First-principles data

Formula; Space group; Case; Functional; Remark; Result
wurtzite zinc oxide; -; pair made of lithium on the zinc site and copper on the zinc site (Li_Zn–Cu_Zn), charge -1, spin 1/2, about Cs symmetry, nucleus: Zn with 4 O at 1.97 to 1.98 Å, 3.25 Å from the atom with the most spin, mean of 2 alike; PBEsol on HSE06 geometries; -; "quadrupole coupling eQVzz/h of ⁶⁷Zn -0.91 MHz; net spin on the atom (in its Voronoi cell) 0.006 electrons"
3C-SiC; F-43m; Zn on Si's site, 3C polytype, charge -1, spin 1/2, about C3v symmetry, nucleus: Zn with 4 C at 2.01 to 2.19 Å, part of the defect, 2.19 Å from the atom with the most spin; HSE06; -; "quadrupole coupling eQVzz/h of ⁶⁷Zn 49.5 MHz; field-gradient asymmetry η 0.00; net spin on the atom (in its Voronoi cell) 0.075 electrons; net s spin on the atom (in its PAW sphere) -0.007 electrons; net p spin on the atom (in its PAW sphere) 0.044 electrons; net d spin on the atom (in its PAW sphere) 0.031 electrons"
cubic gallium phosphide; -; pair made of zinc on the gallium site and magnesium on the gallium site (Zn_Ga–Mg_Ga), charge -1, spin 1/2, about Cs symmetry, nucleus: Zn with 4 P at 2.34 to 2.40 Å, part of the defect, 2.36 Å from the atom with the most spin; PBEsol on HSE06 geometries; probably depends on the cell's size; "quadrupole coupling eQVzz/h of ⁶⁷Zn 11.4 MHz; net spin on the atom (in its Voronoi cell) 0.026 electrons"